Computed values

AgSe2 (Pnnm, orthorhombic) by r2SCAN => elastic stiffness C11 88.3 GPa, elastic stiffness C12 51.1 GPa, elastic stiffness C13 46.5 GPa, elastic stiffness C22 78.6 GPa, elastic stiffness C23 43.5 GPa, elastic stiffness C33 67.6 GPa